Computed values

PBEsol predicts that HgGa4P4Te (R3m) (remark: without LO-TO splitting) has a highest-frequency Γ mode without LO–TO splitting of 360 cm⁻¹. MACE-MPA-0 (machine-learned potential) predicts that AlNi₄Y (Cmmm) (remark: without LO-TO splitting) has a highest-frequency Γ mode without LO–TO splitting of 365 cm⁻¹. PBEsol gives SnInV₄C₂ (P6̄m2) (remark: without LO-TO splitting) a highest-frequency Γ mode without LO–TO splitting of 690 cm⁻¹. PBEsol gives Zn₅MgS₄Te₂ (Cm) (remark: without LO-TO splitting) a highest-frequency Γ mode without LO–TO splitting of 344 cm⁻¹. MACE-MPA-0 (machine-learned potential) gives BaScSiF (P4/nmm) (+1.5% biaxial strain in the (100) plane, other dimensions held) (remark: without LO-TO splitting) a highest-frequency Γ mode without LO–TO splitting of 283 cm⁻¹. r²SCAN gives GaLaSe₂ (P2₁) (+1% isotropic strain within the (001) plane) (remark: without LO-TO splitting) a highest-frequency Γ mode without LO–TO splitting of 220 cm⁻¹. HSE06 gives In₂Ni₃Ge (P6/mmm) (-2.4% isotropic strain within the (112̄0) plane) (remark: without LO-TO splitting) a highest-frequency Γ mode without LO–TO splitting of 316 cm⁻¹. r²SCAN predicts that InAl₃AsBi₃ (Amm2) (remark: without LO-TO splitting) has a highest-frequency Γ mode without LO–TO splitting of 323 cm⁻¹. HISS gives NiMn₂Co (P4/mmm) (in the unit cell of CoPt₂Ni) (remark: doubtful: a control may not isolate what it is meant to, or may not be quite as described; without LO-TO splitting) a highest-frequency Γ mode without LO–TO splitting of 277 cm⁻¹. HSE06 gives AgPt₂Sc (P4/mmm) (remark: without LO-TO splitting) a highest-frequency Γ mode without LO–TO splitting of 252 cm⁻¹. PET-OMat-S (machine-learned potential) predicts that PtNiTa₆ (Pm3̄) (remark: without LO-TO splitting) has a highest-frequency Γ mode without LO–TO splitting of 251 cm⁻¹. PBEsol gives Ba2AgP (R-3m) (remark: without LO-TO splitting) a highest-frequency Γ mode without LO–TO splitting of 198 cm⁻¹.